Simulation summary

formula	space group	case	method	remark	result
ScGeIO6	P312	keeping the ScPbIO6 lattice	M05	-	calculated band gap Eg 4.3 eV
Ag3TlGa2Se6	C2/m	-	HSE06 hybrid DFT	-	N(E) within ~0.4 eV of EF 0.310 states/eV per atom
SrNbPS2	P4/mmm	-	DFT (PBEsol)	-	E_f -1.1 eV atom⁻¹
KAgBa2Sb2	P-6m2	-	r2SCAN meta-GGA	-	E_f -0.7 eV atom⁻¹
C6H12N4O8Ge	P-1	-	r2SCAN+D3(BJ)	without LO-TO splitting	maximum zone-center phonon frequency (no LO-TO splitting) 3353 1/cm
ScGa2YN4	Pmm2	-	WC	-	average electron effective mass 0.25 m0
Ba2SrI6	P-62m	-0.8% uniaxial strain along [11-20]	vdW-DF-cx	-	E_strain 0.259 meV per atom; stress along the uniaxial loading direction (positive for tension) -0.268 GPa
Ti3SnC	Pm-3m	-	DFT-LDA	-	N(E) within ~0.2 eV of EF 1.057 states/eV per atom
Nb8Fe	Fmmm	-	HSE06 hybrid DFT	-	E_f 0.1 eV atom⁻¹
Na2AlH5	P4/mmm	-	N12	-	E_f 0.0 eV atom⁻¹
Mn3FePd4	P2/m	-	DFT (PBEsol)	-	D_calc 9.569 g cm⁻³; mean NN distance 2.648 Å; cell length a 4.507 Å; cell parameter along the b axis 2.836 Å; lattice constant c 8.992 Å; lattice angle β of the conventional cell 102.6 °
TaZrTi2O8	P422	-	SevenNet-l3i5 (machine-learned potential)	-	E_f -2.9 eV atom⁻¹
ordered Hg0.2Mg0.8Se0.4Te0.6	R3m	uniaxial strain ε = -0.8% along [11-20]	HSE06 hybrid DFT	-	calculated direct gap Eg,dir 1.520 eV; hole effective mass (harmonic mean over directions) 0.313 m0
IrCoGe2Si2	R-3m	-	DFT-LDA	doubtful: it includes the strain energy of another functional's geometry	E_f -0.4 eV atom⁻¹
Y6Ga3O2	I4/mmm	-	r2SCAN meta-GGA	-	calculated band gap Eg 0.0 eV
EuSrTi2O6	I-42m	-0.75% (001) biaxial strain	MACE-MPA-0 (machine-learned potential)	-	E_strain 1.290 meV per atom; avg. in-plane stress (+ = tension) -2.271 GPa
Mg4Hg2STe5	P3m1	at 1 GPa	r2SCAN meta-GGA	-	ΔV/V -1.891 %
Sr3Mg2Ag2Bi4	P-3m1	-1.2% (0001) biaxial strain	SCAN0	-	calculated direct gap Eg,dir 0.901 eV
diphosphorus trisulfide (P2S3)	Pnma	-	GLLB-SC	-	calculated band gap Eg 1.4 eV
Au2PbGa2	P6_3/mmc	-	DFT (PBEsol)	-	lowest Γ-point phonon frequency excluding acoustic modes (imaginary reported as negative) 23.93 1/cm
Ge2CdS2Te	P-3m1	-	MACE-MPA-0 (machine-learned potential)	-	atomic volume 23 Å³/atom
HfS2Br2	C2/m	-	r2SCAN+D3(BJ)	-	calculated direct gap Eg,dir 1.942 eV
Ti3MoCo3Al	P-6m2	-	PET-OMat-S (machine-learned potential)	without LO-TO splitting	maximum zone-center phonon frequency (no LO-TO splitting) 339 1/cm
IrBiO4	C2/c	-	BEEF-vdW	-	atomic volume 13 Å³/atom
YPtAu4	F-43m	-	DFT (PBEsol)	-	calculated band gap Eg 0.0 eV
PtSSe	P6_3mc	-	r2SCAN+rVV10	-	average electron effective mass 0.25 m0
Nb3Ru	Cmcm	(001) plane strained biaxially by +3%, remaining dimensions unchanged	OFR2	-	calculated band gap Eg 0.0 eV
Ca3RuO6	C2/m	-	HSE06 hybrid DFT	-	maximum local spin moment 1.472 μB
YSc2In2N5	R3m	uniaxial strain ε = +2.25% along [0001]	r2SCAN meta-GGA	-	hole effective mass (harmonic mean over directions) 0.436 m0; E_strain 6.267 meV per atom; stress along the uniaxial loading direction (positive for tension) 7.403 GPa
Sc5BiSe4	Immm	(001) plane strained biaxially by +1%, remaining dimensions unchanged	optB88-vdW	-	N(E) within ~0.2 eV of EF 0.608 states/eV per atom
Fe10CoPd	C2/m	-1% uniaxial strain along [010]	r2SCAN meta-GGA	-	N(E) within ~0.4 eV of EF 0.533 states/eV per atom; spin polarization near the Fermi level -51.72 %; maximum local spin moment 3.016 μB; E_strain 0.483 meV per atom; stress along the uniaxial loading direction (positive for tension) -1.447 GPa
NaLiMgZrSe4	P2/m	-	DFT (PBEsol)	-	atomic volume 21 Å³/atom